Computed values

r²SCAN run on hexagonal Mn3Ir in P63/mmc finished: enthalpy of formation = -0.34 eV atom⁻¹
r2SCAN+rVV10 run on monoclinic AlSbO4 in P2/c finished: enthalpy of formation = -2.38 eV atom⁻¹
r²SCAN run on trigonal PbBi2O6 in P-31m finished: enthalpy of formation = -0.99 eV atom⁻¹
r²SCAN run on rhombohedral KSn2Ge3 in R-3m finished: enthalpy of formation = -0.03 eV atom⁻¹